Calculations on the reaction SiMe3(NMe2) → SiMe3* + NMe2* (SiMe3(NMe2) = (dimethylamino)trimethylsilane) on bare W(110) (1.13 nm² cell) with optB88-vdW//r2SCAN+rVV10 (remark: not checked against measurements) yield a reaction energy before product desorption, relative to the separated reactants of -2.04 eV.
With rev-vdW-DF2, we obtain for the elementary step SiHOCH(CH2N(CH3)2)(CH3)* → SiH* + dmap* over Ni-terminated δ-Ni2Si(100) in the b < a < c setting (dmap: 1-dimethylamino-2-propoxide) (remark: not checked against measurements) an energy of reaction with all species adsorbed separately of 0.15 eV.
With optB88-vdW//rev-vdW-DF2, we obtain for the elementary step CH3CO* + * → CH2CO* + H* on Ir(111) (remark: not checked against measurements) an energy of reaction with all species adsorbed separately of 0.33 eV.
Calculations on the reaction Ge-H* + Ge2H6 → Ge-GeH2(GeH3)* + H2 on hydrogen-passivated Si0.5Ge0.5(100)-(2×1) surface with a single H on every dimer atom (1.22 nm² cell) with ωB97M-V//r2SCAN+rVV10 (remark: not checked against measurements; one random arrangement of the alloy) yield a reaction energy before product desorption, relative to the separated reactants of -0.63 eV, a ΔE, separated reactants → separated products of -0.55 eV and a gaseous product desorption energy of 0.08 eV.
With HSE06-D3(BJ)//r2SCAN+rVV10 with a ωB97M-V cluster correction, we obtain for the etch step (*Ge)2(*GeH)SiH + H(g) → (*Ge)(*GeH)SiH2 + *Ge• (H• breaking the Si-Ge back bond, from the Si side; Ge in place of three of the site's Si neighbours) on Si(100)-(2×1), with one H on each dimer atom (1.18 nm² cell) (remark: not checked against measurements) a ΔE_rxn (separated reactants → product) of -1.17 eV.
With optB88-vdW//r2SCAN+rVV10, we obtain for the reaction Ru(EtCp)2 → C14H17Ru* + H* (by C-H scission; Ru(EtCp)2 = bis(ethylcyclopentadienyl)ruthenium) at a full inhibitor layer of methanethiol (bound by MeSH → CH3S* + ½ H2; 6.1 per nm²), less one molecule per cell, on pristine Cu(111) (1.48 nm² cell) (remark: not checked against measurements; the inhibitors move aside, over an unknown barrier) a reaction energy before product desorption, relative to the separated reactants of 0.45 eV.
Calculations on the elementary step MoHO2I* + * → MoO2I* + H* on Mo(110) with rev-vdW-DF2 (remark: this method puts whole depositions too far uphill; a bond is so stretched that an adsorbate may be little more than its pieces) yield an energy of reaction with all species adsorbed separately of -0.26 eV.
Calculations on the reaction C2H2* → CHC* + H* on Si/Ti-terminated Ti5Si3(0001) with r2SCAN+rVV10//rev-vdW-DF2 (remark: not checked against measurements; run without spin, with rev-vdW-DF2's change with spin added; the program warned about an electronic state) yield an energy of reaction with all species adsorbed separately of -0.68 eV.
With r2SCAN+rVV10//rev-vdW-DF2, we obtain for the elementary step NHN* + * → N2* + H* on Ru(0001) (remark: not checked against measurements) an energy of reaction with all species adsorbed separately of -0.80 eV.
Calculations on the reaction N-H* + MoCl5 → N-MoCl4* + HCl at a full inhibitor layer of pivalic acid (bound by tBuCOOH + NH2* → C5H9O2* + NH3; 3.4 per nm²), less one molecule per cell, on amorphous Si3N4 film surface with NH2 and NH site densities of 4.3 and 4.3 nm⁻², respectively (1.16 nm² cell) with optB88-vdW//r2SCAN+rVV10 (remark: not checked against measurements; its edge-sharing tetrahedra may be unusually reactive; one patch of a glass that a learned potential made; the slab has a lower form) yield a ΔE, separated reactants → separated products of -0.10 eV.
Calculations on scission of surface-bound Ti(CH2)(CH3) into surface-bound Ti(CH3) and CH2 on the N/Ti termination of TiN(100) with RPBE//rev-vdW-DF2 (remark: this method puts whole depositions too far uphill) yield an energy of reaction with all species adsorbed separately of 2.07 eV.
Calculations on the reaction SiH2CH3* → SiH* + CH4(g) (elimination from an adsorbed fragment; the group's CH3 leaves with one of its own H atoms) at the two atoms of one dimer (Ge-SiH2CH3 and Ge-H) on H-terminated Ge(001)-(2×1) except at the reaction site (2.56 nm² cell) with HSE06-D3(BJ)//r2SCAN+rVV10 (remark: not checked against measurements) yield a reaction energy to the separated products of 1.76 eV, a reaction energy to the adsorbed products, before desorption of 1.55 eV and a ΔE_des of the gaseous product of 0.21 eV.
With optB88-vdW//rev-vdW-DF2, we obtain for scission of surface-bound Al(CH3)Cl into surface-bound AlCl and CH3 on the Al/Sc termination of Al3Sc(111) (remark: this method puts whole depositions too far uphill) an energy of reaction with all species adsorbed separately of 0.42 eV.
With r2SCAN+rVV10, we obtain for the reaction O-H* + HfCl4 → O-HfCl3* + HCl at a full inhibitor layer of butyl(dimethylamino)dimethylsilane (bound by SiMe2(nBu)(NMe2) + H* → SiC6H15* + C2H7N; 2.1 per nm²) on OH-terminated amorphous SiO2 (4.1 OH nm⁻²) (1.45 nm² cell) (remark: not checked against measurements; one patch of a glass that a learned potential made; the slab has a lower form) a reaction energy before product desorption, relative to the separated reactants of -0.13 eV.
With PBE0-D3(BJ) on r2SCAN+rVV10 geometries, we obtain for the reaction B-O + H2O → B-OH + H-O of one molecule with one B-O bond in borosilicate glass with four B to 15 Si (modelled as Si30B8O72) (lowest found in a search over such bonds) (remark: the same calculation in r2SCAN+rVV10 missed its lab check on reaction energies; the glass is a bond-switching model) a product-state energy with the free molecule plus empty glass as the zero of energy (negative = more stable) of -0.81 eV.
With optB88-vdW//rev-vdW-DF2, we obtain for the elementary step CH3NH* → CH2NH* + H* at the Hf/N-terminated (100) surface of HfN (remark: not checked against measurements; the program warned about an electronic state) an energy of reaction with all species adsorbed separately of 0.05 eV.
With RPBE//r2SCAN+rVV10, we obtain for the reaction NH2* + H* → NH3(g) (recombinative desorption) at two neighbouring top atoms (Ga-NH2 and Ga-H) on otherwise H-covered GaN(0001), strained by −1.5% in its plane (H on three top atoms in four, 1.02 nm² cell) (remark: not checked against measurements; the surface rearranged as it relaxed) a reaction energy to the separated products of 2.11 eV, a reaction energy to the adsorbed products, before desorption of 0.99 eV and a ΔE_des of the gaseous product of 1.11 eV.
Calculations on the reaction Si-N + NH3 → Si-NH2 + H-N of one molecule with one Si-N bond in a-Si2N2O (at one 1.72 Å bond picked as typical, with the attacked Si bonded to 4 N, and the leaving N to 3 Si at angles of 118° and 128° to the bond) with r2SCAN on r2SCAN+rVV10 geometries (remark: the same calculation in r2SCAN+rVV10 missed its lab check on reaction energies; a learned potential made the glass; other bonds change too; the attacked bond doesn't fully break) yield a product-state energy with the free molecule plus empty glass as the zero of energy (negative = more stable) of 1.68 eV.
Calculations on the elementary step AlH(CH2CHCH2)* → Al(CH2CHCH2)* + H* at the Al/Rh-terminated (110) surface of RhAl with RPBE//rev-vdW-DF2 (remark: this method puts whole depositions too far uphill) yield an energy of reaction with all species adsorbed separately of -0.06 eV.
Calculations on the ligand transfer O* + SO2Cl2 → O-SO2Cl* + Cl*, which hands Cl to a top Cu atom (originally bonded to 1 O) on (111)-oriented Cu2O with a clean surface (1.24 nm² cell) with RPBE//r2SCAN+rVV10 (remark: not checked against measurements) yield a ΔE_rxn (separated reactants → product) of -1.53 eV.
With rev-vdW-DF2//r2SCAN+rVV10, we obtain for the reaction O-H* + Hf(MeCp)2Me2 → O-Hf(MeCp)Me2* + MeCpH (Hf(MeCp)2Me2 = dimethylbis(methylcyclopentadienyl)hafnium) on OH-terminated amorphous HfO2 (6.7 OH nm⁻²) (1.19 nm² cell) (remark: not checked against measurements; one patch of a glass that a learned potential made) a reaction energy before product desorption, relative to the separated reactants of -1.00 eV, a ΔE, separated reactants → separated products of -0.34 eV and a gaseous product desorption energy of 0.66 eV.
Calculations on the reaction MoF* + H* → Mo* + HF* on Si-terminated Mo5Si3(110) with RPBE//rev-vdW-DF2 (remark: this method puts whole depositions too far uphill) yield an energy of reaction with all species adsorbed separately of 2.21 eV.
With rev-vdW-DF2, we obtain for the reaction CH2CH* + O* → CH2C* + OH* on the Co(0001) surface (remark: not checked against measurements) an energy of reaction with all species adsorbed separately of 0.00 eV.
With r2SCAN+rVV10//rev-vdW-DF2, we obtain for the reaction NiCp(NO)* → Ni(Cp)* + NO* on Si-terminated NiSi2(111) (remark: this method puts whole depositions too far uphill; the surface itself rearranges) an energy of reaction with all species adsorbed separately of -0.25 eV.
Calculations on the reaction AcOH → OAc* + H* (by O-H scission, with further changes of bonds; AcOH = acetic acid) on clean C54-TiSi2(001) surface (1.57 nm² cell) with r2SCAN+rVV10 (remark: not checked against measurements; other bonds change too; the slab has a lower form) yield a reaction energy before product desorption, relative to the separated reactants of -2.71 eV.
With r2SCAN+rVV10//rev-vdW-DF2, we obtain for the Al(CH3)3* + TiBr4* ⟶ Al(CH3)3Br* + TiBr3* step at the Al-terminated γ-TiAl (110) slab (remark: this method puts whole depositions too far uphill; the energy of spin polarization is rev-vdW-DF2's; the slab's lower magnetic state isn't used) an energy of reaction with all species adsorbed separately of 0.74 eV.
With r2SCAN+rVV10//rev-vdW-DF2, we obtain for the reaction SiHN(CH3)2* → SiN(CH3)2* + H* on Si-terminated CoSi2(111) (remark: not checked against measurements) an energy of reaction with all species adsorbed separately of -0.21 eV.
Calculations on the elementary step RuCl3* → RuCl2* + Cl* on the Ru/Si-terminated (110) surface of RuSi in the CsCl structure type with r2SCAN+rVV10//rev-vdW-DF2 (remark: this method puts whole depositions too far uphill) yield an energy of reaction with all species adsorbed separately of -0.21 eV.
With RPBE//rev-vdW-DF2, we obtain for the dissociation of adsorbed CH2NH2 to adsorbed CH2 and NH2 on N-terminated ε-TaN(10-11) (remark: not checked against measurements) an energy of reaction with all species adsorbed separately of -1.32 eV.
Calculations on the reaction SiFN(CH3)2* → SiN(CH3)2* + F* on Si-terminated PtSi(011) (axes b < a < c) with rev-vdW-DF2 (remark: not checked against measurements) yield an energy of reaction with all species adsorbed separately of -0.14 eV.
Calculations on the reaction O-H* + RuO4 → O-RuO3(OH)* on amorphous WO3 with 4.1 OH per nm² (a model of tungsten's native oxide) (1.46 nm² cell) with rev-vdW-DF2//r2SCAN+rVV10 (remark: not checked against measurements; one patch of a glass that a learned potential made; the product isn't quite the equation's) yield a reaction energy before product desorption, relative to the separated reactants of 0.39 eV.
With r2SCAN+rVV10, we obtain for the ligand transfer F* + CCl4 → Cl* + CFCl3, which hands Cl to a top Al atom (originally bonded to 3 O and 3 F) on fluorinated α-Al2O3(0001), θ(F) = 15.3 nm⁻² (1.37 nm² cell) (remark: not checked against measurements; a surface atom is also pulled from its site; the product has a lower form) an E_rxn, isolated reactants to isolated products of 2.60 eV and an energy change on desorption of the gaseous product of 0.36 eV.